Task: estimate the LAK on r2SCAN geometries result for an O atom (bonded to 1 In and 2 Zn; 1.55 Å from the defect) at interstitial H (charge +1; as a hydroxyl; nearest metals Ga at 2.3 Å, Zn at 2.5 Å, Zn at 2.7 Å, In at 2.8 Å and In at 3.5 Å) in amorphous InGaZnO4 (cooled at 270 K/ps) (remark: such values missed their lab check; a learned potential made the glass; includes a lasting rearrangement of the glass).
Answer: C_Q(¹⁷O) 2.61 MHz

Q: What does r2SCAN with semicore states give for an O atom (bonded to 2 In and 1 Ga at 1.84 to 2.16 Å) in a-InGaZnO (In:Ga:Zn = 5:1:6) (defect-free, melt-quenched sample 4) (remark: such values missed their lab check; a learned potential made the glass)?
A: The C_Q(¹⁷O) is 5.04 MHz.

Task: estimate the r2SCAN meta-GGA result for an O atom (bonded to 1 In, 1 Ga and 1 Zn at 1.81 to 2.17 Å) in amorphous In-Ga-Zn oxide (In:Ga:Zn = 5:1:3) (defect-free, quenched sample 1) (remark: such values missed their lab check; a learned potential made the glass).
Answer: C_Q(¹⁷O) 4.11 MHz and electric-field-gradient (EFG) asymmetry η 0.25

Q: What does LAK on r2SCAN geometries give for an O atom (bonded to 2 In and 1 Ga; 2.65 Å from the defect) at interstitial H (charge +1; as a hydroxyl; nearest metals In at 2.5 Å, In at 2.6 Å, Zn at 2.8 Å, In at 3.1 Å and Ga at 3.3 Å) in amorphous In-Ga-Zn oxide (In:Ga:Zn = 10:1:1) (remark: such values missed their lab check; a learned potential made the glass; the sign means little, as η is near 1)?
A: The C_Q(¹⁷O) is -4.50 MHz.

Q: What does r2SCAN meta-GGA give for an O atom (bonded to 2 In and 2 Ga; 3.99 Å from the defect) at interstitial H (charge -1; as a hydroxyl; nearest metals Zn at 2.3 Å, Ga at 2.4 Å, Ga at 2.4 Å, In at 2.8 Å and In at 3.2 Å) in a-InGaZnO (In:Ga:Zn = 1:3:2) (remark: such values missed their lab check; a learned potential made the glass; metals trap two of the electrons, and in HSE06 such forms are almost never as stable as charge +1; includes a lasting rearrangement of the glass)?
A: The C_Q(¹⁷O) is -1.53 MHz and the electric-field-gradient (EFG) asymmetry η is 0.26.

Q: What does r2SCAN meta-GGA give for an O atom (bonded to 3 Ga; 3.40 Å from the defect) at interstitial H (charge -1; as H on metal; nearest metals Ga at 1.5 Å, Ga at 2.9 Å, Ga at 2.9 Å, Ga at 3.0 Å and Ga at 3.3 Å) in non-crystalline Ga2O3 (remark: such values missed their lab check; a learned potential made the glass; usually not the lowest form at this charge)?
A: The C_Q(¹⁷O) is 5.94 MHz and the electric-field-gradient (EFG) asymmetry η is 0.58.

Q: What does r2SCAN meta-GGA give for an O atom (bonded to 3 In and 1 Ga at 2.09 to 2.32 Å) in amorphous In-Ga-O with In:Ga = 2:1 (defect-free, melt-quenched sample 2) (remark: such values missed their lab check; a learned potential made the glass)?
A: The C_Q(¹⁷O) is 1.37 MHz and the electric-field-gradient (EFG) asymmetry η is 0.62.

Task: estimate the LAK on r2SCAN geometries result for an O atom (bonded to 4 In; 3.32 Å from the defect) at interstitial H (charge +1; as a hydroxyl; nearest metals Ga at 2.4 Å, In at 2.6 Å, In at 2.6 Å, In at 2.9 Å and Ga at 3.2 Å) in a-InGaZnO (In:Ga:Zn = 4:1:1) (remark: such values missed their lab check; a learned potential made the glass).
Answer: C_Q(¹⁷O) -2.17 MHz

Q: What does HSE06 on r2SCAN geometries give for an O atom (bonded to 3 In and 1 Zn; 3.45 Å from the defect) at an O vacancy (charge 0; the missing O was bonded to 2 In and 2 Zn; nearest metals Zn at 1.5 Å, In at 1.9 Å, In at 2.4 Å, Zn at 2.6 Å and Zn at 3.0 Å) in amorphous In-Zn-O with In:Zn = 1:3 (remark: such values missed their lab check; a learned potential made the glass; it may ionize in a larger cell; includes a lasting rearrangement of the glass)?
A: The C_Q(¹⁷O) is 1.91 MHz.

Task: estimate the HSE06 on r2SCAN geometries result for an O atom (bonded to 2 In and 1 Ga; 3.74 Å from the defect) at interstitial H (charge -1; as H on metal; nearest metals Ga at 1.8 Å, In at 2.0 Å, Zn at 2.5 Å, In at 3.1 Å and Ga at 3.2 Å) in a-InGaZnO (In:Ga:Zn = 2:1:1) (remark: such values missed their lab check; a learned potential made the glass; usually not the lowest form at this charge).
Answer: C_Q(¹⁷O) 4.55 MHz

Task: estimate the HSE06 on r2SCAN geometries result for an O atom (bonded to 4 Zn; 3.73 Å from the defect) at an O vacancy (charge +2; the missing O was bonded to 4 Zn; nearest metals Zn at 1.7 Å, Zn at 2.1 Å, Zn at 2.9 Å, Zn at 2.9 Å and Zn at 3.0 Å) in amorphous In-Zn oxide (In:Zn = 1:5) (remark: such values missed their lab check; a learned potential made the glass).
Answer: C_Q(¹⁷O) -1.80 MHz

Task: estimate the r2SCAN meta-GGA result for an O atom (bonded to 2 In and 1 Ga; 3.24 Å from the defect) at an O vacancy (charge +2; the missing O was bonded to 4 In; nearest metals In at 2.4 Å, In at 2.5 Å, In at 2.6 Å, In at 3.1 Å and In at 3.2 Å) in amorphous In-Ga oxide (In:Ga = 3:1) (remark: such values missed their lab check; a learned potential made the glass; includes a lasting rearrangement of the glass).
Answer: C_Q(¹⁷O) 4.34 MHz and electric-field-gradient (EFG) asymmetry η 0.59

Task: estimate the HSE06 on r2SCAN geometries result for an O atom (neighbours Ga at 1.86 Å (which has 4 O), Ga at 1.90 Å (4 O), In at 2.18 Å (5 O); 2.46 Å from the defect) at an O vacancy (charge 0; the missing O was bonded to 3 In; nearest metals In at 1.6 Å, In at 2.0 Å, In at 2.2 Å, Ga at 3.0 Å and Zn at 3.2 Å) in amorphous In-Ga-Zn oxide (In:Ga:Zn = 4:2:3) (remark: such values missed their lab check; a learned potential made the glass).
Answer: C_Q(¹⁷O) 4.65 MHz and electric-field-gradient (EFG) asymmetry η 0.40

Task: estimate the HSE06 on r2SCAN geometries result for an O atom (bonded to 1 In, 1 Ga and 1 Zn at 1.87 to 2.10 Å) in a-InGaZnO (In:Ga:Zn = 1:1:2) (defect-free, melt-quenched sample 6) (remark: such values missed their lab check; a learned potential made the glass; the sign means little, as η is near 1).
Answer: C_Q(¹⁷O) -4.60 MHz

Task: estimate the r2SCAN with semicore states result for an O atom (bonded to 2 In and 2 Zn at 1.97 to 2.19 Å) in amorphous In-Zn-O with In:Zn = 2:1 (defect-free, melt-quenched sample 2) (remark: such values missed their lab check; a learned potential made the glass).
Answer: C_Q(¹⁷O) 3.31 MHz

Q: What does r2SCAN meta-GGA give for an O atom (bonded to 1 In and 2 Ga at 1.88 to 2.14 Å) in a-InGaZnO (In:Ga:Zn = 2:2:1) (defect-free, melt-quenched sample 6) (remark: such values missed their lab check; a learned potential made the glass)?
A: The C_Q(¹⁷O) is 6.23 MHz and the electric-field-gradient (EFG) asymmetry η is 0.29.

Q: What does r2SCAN meta-GGA give for an O atom (bonded to 2 Ga and 1 Zn; 3.22 Å from the defect) at an O vacancy (charge +2; the missing O was bonded to 3 Ga; nearest metals Ga at 2.5 Å, Ga at 2.6 Å, Ga at 2.8 Å, Zn at 3.5 Å and Ga at 3.6 Å) in a-InGaZnO (In:Ga:Zn = 1:2:1) (remark: such values missed their lab check; a learned potential made the glass; includes a lasting rearrangement of the glass)?
A: The C_Q(¹⁷O) is 5.93 MHz and the electric-field-gradient (EFG) asymmetry η is 0.51.

Task: estimate the LAK on r2SCAN geometries result for an O atom (bonded to 1 In and 2 Ga; to 2 In and 2 Ga without the defect; 2.98 Å from the defect) at an O vacancy (charge +2; the missing O was bonded to 2 In and 2 Ga; nearest metals Ga at 2.0 Å, In at 2.4 Å, In at 3.0 Å, Ga at 3.1 Å and In at 3.3 Å) in amorphous In-Ga-O with In:Ga = 1:5 (remark: such values missed their lab check; a learned potential made the glass; includes a lasting rearrangement of the glass).
Answer: C_Q(¹⁷O) 4.79 MHz

Task: estimate the HSE06 on r2SCAN geometries result for an O atom (bonded to 1 In, 1 Ga and 1 Zn; 3.80 Å from the defect) at interstitial H (charge -1; as a hydroxyl; nearest metals In at 2.6 Å, In at 2.6 Å, Ga at 2.7 Å, Zn at 2.8 Å and In at 3.1 Å) in a-InGaZnO (In:Ga:Zn = 3:1:2) (remark: such values missed their lab check; a learned potential made the glass; it may ionize in a larger cell; metals trap two of the electrons, and in HSE06 such forms are almost never as stable as charge +1).
Answer: C_Q(¹⁷O) 4.38 MHz

Task: estimate the r2SCAN meta-GGA result for an O atom (bonded to 2 Ga and 1 Zn at 1.83 to 1.96 Å) in amorphous Ga-Zn-O with Ga:Zn = 5:1 (defect-free, melt-quenched sample 1) (remark: such values missed their lab check; a learned potential made the glass).
Answer: C_Q(¹⁷O) 4.84 MHz and electric-field-gradient (EFG) asymmetry η 0.36

Task: estimate the r2SCAN with semicore states result for an O atom (bonded to 1 In, 1 Ga and 1 Zn at 1.92 to 2.10 Å) in a-InGaZnO (In:Ga:Zn = 2:1:3) (defect-free, melt-quenched sample 1) (remark: such values missed their lab check; a learned potential made the glass).
Answer: C_Q(¹⁷O) -3.41 MHz

Task: estimate the r2SCAN with semicore states result for an O atom (bonded to 1 In and 2 Ga at 1.82 to 2.11 Å) in amorphous In-Ga-Zn oxide (In:Ga:Zn = 1:4:1) (defect-free, quenched sample 2) (remark: such values missed their lab check; a learned potential made the glass).
Answer: C_Q(¹⁷O) 3.49 MHz